DFT results

SrMgPd (space group No. 62), (1 0 0) facet, 15.0 Å film; LDA (remark: doubtful); electronic density of states near the Fermi level (within about 0.2 eV) 0.493 states/eV per atom
Sr4RhPt (space group C2/c), (001) surface, 11.1 Å film; PBEsol; electronic density of states near the Fermi level (within about 0.2 eV) 0.532 states/eV per atom
Ti4Co3Pd (space group No. 166), (11-20) facet, 6.3 Å film; r2SCAN (remark: doubtful); electronic density of states near the Fermi level (within about 0.2 eV) 0.670 states/eV per atom; spin polarization near the Fermi level -1.33 %; max. atomic spin moment ms 1.507 Bohr magnetons
Ta2Ni3 (space group No. 129), (1 0 0) facet, 7.8 Å film; HSE06; electronic density of states near the Fermi level (within about 0.2 eV) 0.585 states/eV per atom
Ti4IrCu, (110)-oriented film, about 8 Å thick, with Ag for the outermost Cu; r2SCAN; electronic density of states near the Fermi level (within about 0.2 eV) 0.832 states/eV per atom; spin polarization near the Fermi level 9.64 %; max. atomic spin moment ms 1.115 Bohr magnetons
Ta3W4 (space group I4/mmm), (001) surface, 11.3 Å film; PBEsol; electronic density of states near the Fermi level (within about 0.2 eV) 1.065 states/eV per atom
HfZr3Nb, (010)-oriented film, about 14 Å thick (on the ordered crystal's own axes), with Sc for the outermost Zr; MS-B86bl; electronic density of states near the Fermi level (within about 0.2 eV) 1.411 states/eV per atom
In4SnTe5 (space group No. 139); mBEEF; electronic density of states near the Fermi level (within about 0.2 eV) 0.486 states/eV per atom